Computed values

formula; space group; case; method; remark; result
ordered AlSe₀.₇₅S₀.₂₅; -; freestanding sheet; DFT (PBE); doubtful; hole mass (harmonic mean over directions) 2.511 m_e
AuScZn₂; Fm3̄m; -; PET-MAD-S 1.6 (machine-learned potential); -; volume 16 Å³ per atom
ZrW₃O₈; P1; at the lattice parameters of Hf₃ZrO₈; MS2; -; density of states within about 0.4 eV of the Fermi level 0.576 states/eV per atom
LiCrAsBr; P3m1; -; revPBE; -; volume 20 Å³ per atom
2H-GaP; -; +2% (101̄0) biaxial strain; DFT-LDA; -; "energy relative to the unstrained cell 9.164 meV/atom; mean in-plane stress, positive in tension 3.643 GPa"
Ge3Si5; P3m1; -; PET-MAD-S 1.6 (machine-learned potential); -; volume 21 Å³ per atom
IrTe₂; P3̄m1; (112̄0) biaxial strain, ε∥ = +1.5%, ε⊥ = 0; r²SCAN+D3(BJ); -; "density of states within about 0.2 eV of the Fermi level 0.566 states/eV per atom; mean Fermi velocity 5.576 10⁵ m/s; energy relative to the unstrained cell 3.853 meV/atom; mean in-plane stress, positive in tension 1.692 GPa"
ordered Sc₀.₆In₀.₄N; R3̄m; -; SCAN; -; electron effective mass 0.64 electron masses
PbBrI; -; freestanding sheet; DFT (PBEsol); -; calculated band gap 2.6 eV
RbLiMgF₄; P4/mmm; at p = 4 GPa; DFT (PBEsol); -; volume 14 Å³ per atom
Ti₂CSi; Pmm2; -; DFT (PBEsol); -; "density of states within about 0.2 eV of the Fermi level 0.584 states/eV per atom; mean Fermi velocity 2.349 10⁵ m/s"
YInAlN₃; Imm2; -; DFT (r2SCAN); -; volume 12 Å³ per atom